Compound & Space group & System & Theory & Density of states within about 0.4 eV of the Fermi energy [states/eV per atom] \\
\hline
Cu3AsS4 & P-43m & W substituting for Cu, 1 in 12 & hybrid DFT (HSE06) & 0.206 \\
monoclinic nickel copper tin antimonide Ni2Cu4Sn7Sb & Pm, #6 & - & DFT-PBEsol & 0.409 \\